Calculations on the H–P pair (neutral atoms, isolated) (lowest electronic state found, head-on collision, by centre-of-mass energy) with scalar-relativistic Hartree-Fock (remark: not checked against measurements) yield a minimum interatomic separation R_min in a collision at 1 eV of 1.026 angstrom, a minimum interatomic separation R_min in a collision at 3 eV of 0.956 angstrom, a minimum interatomic separation R_min in a collision at 10 eV of 0.815 angstrom, a minimum interatomic separation R_min in a collision at 30 eV of 0.634 angstrom, a minimum interatomic separation R_min in a collision at 100 eV of 0.4041 angstrom and a minimum interatomic separation R_min in a collision at 300 eV of 0.2285 angstrom.

Calculations on the gas-phase reaction Te(SiMe3)2 + H2O → Te(SiMe3)(OH) + SiHMe3 with CCSD(T)//PBE0-D3(BJ) (remark: not checked against measurements) yield a reaction enthalpy at 298 K of 145.8 kJ/mol.

Calculations on an In atom (neighbours O at 2.10, 2.15, 2.18, 2.27 and 2.33 Å; nearest metal Ga at 2.92 Å; 2.03 Å from the defect) at an O vacancy (charge +1; the missing O was bonded to 2 In and 1 Zn; nearest metals In at 2.0 Å, In at 2.0 Å, Zn at 2.2 Å, Zn at 3.1 Å and Ga at 3.1 Å) in amorphous InGaZnO4 of low density (5.24 g/cm³) with LAK on r²SCAN geometries (remark: not checked against measurements; a learned potential made the glass; the isotropic part lacks core polarization; this form is never the stable one in HSE06) yield a ¹¹⁵In Fermi contact hyperfine coupling of 885 MHz, a smallest-magnitude principal value of the ¹¹⁵In hyperfine tensor of 848 MHz, a ¹¹⁵In A-tensor principal value (middle by absolute value) of 850 MHz and a largest-magnitude principal value of the ¹¹⁵In hyperfine tensor of 958 MHz.

Calculations on interstitial Ga in CoSi2 (space group Fm-3m) with PBEsol (remark: not checked against measurements) yield a defect formation energy relative to the lowest-energy Ga site at the Co-rich limit where a native defect becomes spontaneous of 1.92 eV, a defect formation energy relative to the lowest-energy Ga site at the Si-rich limit where a native defect becomes spontaneous of 1.83 eV and a formation energy above that of the most favorable Ga site, for chemical potentials at the middle of their allowed range of 1.70 eV.

Calculations on the Ga(SiH3)2⁺ + SiH3⁻ channel in the electron-impact ion-pair dissociation of gas-phase Ga(SiH3)3 with ωB97M-V//ωB97X-D3(BJ) (remark: not checked against measurements) yield a 0 K thermochemical threshold energy of 7.55 eV.

Calculations on CH3(ads) on δ-Ni2Si(100), Ni termination, axes chosen so that b < a < c (1.05 nm² cell) with rev-vdW-DF2 (remark: the surface itself rearranges) yield a WF at 11.5 per nm² of 4.39 eV and a mean Bader charge per adsorbate at 11.5 per nm² of -0.39 e.

With r²SCAN+rVV10, we obtain for the reaction O-H* + MoO2Cl2 → O-MoOCl2(OH)* on amorphous WO3, OH coverage 4.1 nm⁻² (native WOx model) (1.46 nm² cell) (remark: one patch of a glass that a learned potential made) a QTAIM charge of the reacting H atom at the transition state of 0.66 e and a QTAIM charge of the reacting Mo atom at the transition state of 2.59 e.

With HSE06, we obtain for vanadium substituting for silicon in 4H-silicon carbide (4H polytype, quasi-cubic (k) Si site, charge +1) (remark: from a small supercell, whose images affect the defect strongly) a separation between the vanadium atom and each of its 3 nearest carbon atoms of 1.91 angstrom, a spring constant along the V–C axis for each of the 3 nearest C atoms of 13.0 eV/Å², a V–C distance (4th nearest C atom) of 1.92 angstrom and a bond-stretching force constant k between V and its 4th closest C atom of 12.1 eV/Å².